Sc adatom on substrate-free graphene with a 5/7-ring tilt grain boundary of misorientation 21.8°
functional: RPBE on r2SCAN+rVV10 geometries
remark: not checked against measurements
barrier to pass through the sheet from where it lands: 5.43 eV

one Ni atom on a free-standing 1H-WS2 sheet with an O impurity on one S site of the upper surface
functional: HSE06+rVV10 on r2SCAN+rVV10 geometries
remark: not checked against measurements
barrier to pass through the sheet from where it lands (from above): 4.06 eV
barrier to pass through the sheet from where it lands (from below): 4.57 eV

single Sn adatom on a free-standing pristine InSe monolayer
functional: rev-vdW-DF2 on r2SCAN+rVV10 geometries
remark: not checked against measurements
barrier to pass through the sheet from where it lands: 1.61 eV

single Pd atom on free-standing ML 1T-HfSe2 with a top-bottom Se vacancy pair at the shortest possible separation
functional: HSE06+rVV10 on r2SCAN+rVV10 geometries
remark: not checked against measurements; the empty opening is metastable; leaving the opening costs more
barrier to pass through the sheet from where it lands: 0.97 eV

lone nickel (Ni) atom on free-standing monolayer h-BN with an isolated B vacancy, lattice stretched 4% in both in-plane directions
functional: r2SCAN+rVV10
remark: not checked against measurements; assumes that the spin changes freely; leaving the opening costs more
barrier to pass through the sheet from where it lands: 0.29 eV

single Ag atom on suspended graphene with a one-ring pore (six C atoms removed) and O substituted at its 6 rim sites
functional: r2SCAN+rVV10
remark: not checked against measurements
barrier to pass through the sheet from where it lands: 0.10 eV

one Pd atom on suspended single-layer 1H-MoS2 with a vacancy cluster of one Mo plus three nearest-neighbour S atoms, cut from the top face
functional: r2SCAN+rVV10
remark: not checked against measurements; assumes that the spin changes freely; leaving the opening costs more
barrier to pass through the sheet from where it lands (from above): 0.70 eV
barrier to pass through the sheet from where it lands (from below): 0.07 eV

one Cu atom on free-standing monolayer h-BN with a single B vacancy, at 2% biaxial tension
functional: rev-vdW-DF2 on r2SCAN+rVV10 geometries
remark: not checked against measurements; leaving the opening costs more
barrier to pass through the sheet from where it lands: 0.65 eV

one Pb atom on free-standing graphene with a single C vacancy whose 3 rim atoms are replaced by N
functional: RPBE on r2SCAN+rVV10 geometries
remark: not checked against measurements
barrier to pass through the sheet from where it lands: 5.78 eV

In adatom on freestanding 1H-MoS2 (monolayer) with one Mo atom substituted by Nb
functional: r2SCAN+rVV10
remark: not checked against measurements
barrier to pass through the sheet from where it lands: 8.08 eV

Zn (single atom) / free-standing pristine 1L 1H-MoSe2
functional: RPBE on r2SCAN+rVV10 geometries
remark: not checked against measurements
barrier to pass through the sheet from where it lands: 4.02 eV

single Nb atom on freestanding graphene with a H-terminated four-atom hole (one C and its three neighbours), one H on each of 6 rim atoms
functional: RPBE on r2SCAN+rVV10 geometries
remark: not checked against measurements; leaving the opening costs more
barrier to pass through the sheet from where it lands: 0.44 eV

one Au atom on free-standing monolayer h-BN with a four-atom hole (one B and its three neighbours)
functional: RPBE on r2SCAN+rVV10 geometries
remark: not checked against measurements; leaving the opening costs more
barrier to pass through the sheet from where it lands: 0.39 eV

lone rhodium (Rh) atom on free-standing monolayer h-BN with an isolated B vacancy, lattice stretched 2% in both in-plane directions
functional: rev-vdW-DF2 on r2SCAN+rVV10 geometries
remark: not checked against measurements; leaving the opening costs more
barrier to pass through the sheet from where it lands: 2.04 eV

one Ga atom on free-standing pristine monolayer 1T-HfS2
functional: HSE06+rVV10 on r2SCAN+rVV10 geometries
remark: not checked against measurements; may not be converged
barrier to pass through the sheet from where it lands: 4.31 eV

single V atom on freestanding graphene with a H-terminated four-atom hole (one C and its three neighbours), one H on each of 6 rim atoms
functional: RPBE on r2SCAN+rVV10 geometries
remark: not checked against measurements; may not be converged; leaving the opening costs more
barrier to pass through the sheet from where it lands: 0.54 eV

one Pt atom on free-standing monolayer 1H-MoTe2 with O in place of one Te of the upper face
functional: r2SCAN+rVV10
remark: not checked against measurements; a trap on the path costs more to leave; from below, a trap on the path costs more to leave
barrier to pass through the sheet from where it lands (from above): 0.49 eV
barrier to pass through the sheet from where it lands (from below): 0.78 eV

one V atom on free-standing monolayer h-BN with a single N vacancy
functional: HSE06+rVV10 on r2SCAN+rVV10 geometries
remark: not checked against measurements; the top is a crossing of two electronic states; a trap on the path costs more to leave; from below, a trap on the path costs more to leave; assumes that the spin changes freely; leaving the opening costs more
barrier to pass through the sheet from where it lands (from above): 1.97 eV
barrier to pass through the sheet from where it lands (from below): 1.97 eV

Ir (single atom) / free-standing pristine 1L 1T-SnS2
functional: rev-vdW-DF2 on r2SCAN+rVV10 geometries
remark: not checked against measurements
barrier to pass through the sheet from where it lands: 1.80 eV

one Zr atom on free-standing monolayer 1H-TaS2 with one S vacancy in the upper face
functional: RPBE on rev-vdW-DF2 geometries
remark: not checked against measurements
barrier to pass through the sheet from where it lands (from above): 2.08 eV
barrier to pass through the sheet from where it lands (from below): 1.92 eV

Fe (single atom) / free-standing pristine 1L 1H-NbS2
functional: RPBE on rev-vdW-DF2 geometries
remark: not checked against measurements; assumes that the spin changes freely
barrier to pass through the sheet from where it lands: 2.58 eV

isolated Cs atom on defective free-standing ML 1H-MoS2 (one V_S, upper S sublayer)
functional: rev-vdW-DF2 on r2SCAN+rVV10 geometries
remark: not checked against measurements
barrier to pass through the sheet from where it lands (from above): 11.53 eV
barrier to pass through the sheet from where it lands (from below): 11.17 eV

single indium atom on free-standing graphene with a triple vacancy
functional: RPBE on r2SCAN+rVV10 geometries
remark: not checked against measurements; a trap on the path costs more to leave; leaving the opening costs more
barrier to pass through the sheet from where it lands: 0.92 eV

one K atom on free-standing monolayer 1H-MoSe2 with one Se vacancy in the upper face
functional: rev-vdW-DF2 on r2SCAN+rVV10 geometries
remark: not checked against measurements
barrier to pass through the sheet from where it lands (from above): 7.53 eV
barrier to pass through the sheet from where it lands (from below): 7.06 eV

In (single atom) / free-standing pristine 1L 1H-MoTe2
functional: RPBE on r2SCAN+rVV10 geometries
remark: not checked against measurements
barrier to pass through the sheet from where it lands: 3.34 eV

one Rh atom on a suspended 1H-MoS2 monolayer having a single upper-face S vacancy, with 2% biaxial tensile strain
functional: HSE06+rVV10 on r2SCAN+rVV10 geometries
remark: not checked against measurements
barrier to pass through the sheet from where it lands (from above): 3.23 eV
barrier to pass through the sheet from where it lands (from below): 1.38 eV

one Sb atom on free-standing monolayer h-BN with a six-atom hole (one ring) whose 6 rim atoms each carry one H
functional: RPBE on r2SCAN+rVV10 geometries
remark: not checked against measurements; assumes that the spin changes freely
barrier to pass through the sheet from where it lands: 1.83 eV

single Al adatom on suspended single-layer 1H-MoS2 in which one vertical S pair is replaced by O
functional: rev-vdW-DF2 on r2SCAN+rVV10 geometries
remark: not checked against measurements
barrier to pass through the sheet from where it lands: 3.93 eV

one Co atom on free-standing monolayer 1H-WS2 with a vacancy of one W and all its six S neighbours
functional: r2SCAN+rVV10
remark: not checked against measurements; the empty opening is metastable; the atom falls into the opening, which then holds it; leaving the opening costs more
barrier to pass through the sheet from where it lands: 0.00 eV

one Al atom on a free-standing 1H-WS2 sheet with an O impurity on one S site of the upper surface
functional: RPBE on r2SCAN+rVV10 geometries
remark: not checked against measurements
barrier to pass through the sheet from where it lands (from above): 4.77 eV
barrier to pass through the sheet from where it lands (from below): 4.32 eV

single Mo atom on freestanding 1T-TiS2 monolayer with one S vacancy in the top S layer
functional: r2SCAN+rVV10
remark: not checked against measurements; a trap on the path costs more to leave; assumes that the spin changes freely
barrier to pass through the sheet from where it lands (from above): 0.56 eV
barrier to pass through the sheet from where it lands (from below): 1.21 eV

Nb (single atom) / free-standing pristine 1L 1T-PtSe2
functional: HSE06+rVV10 on r2SCAN+rVV10 geometries
remark: not checked against measurements; may not be converged
barrier to pass through the sheet from where it lands: 1.21 eV